DFT results

Mo vacancy in MoSi2 (I4/mmm) was studied in DFT-PBEsol (remark: the same calculation in r2SCAN missed its lab check on diffusion in compounds; uses lower magnetic states in which it wasn't relaxed; may not be converged with the cell's size), where its effective formation energy (stoichiometric crystal at 300 °C) equals 2.37 eV.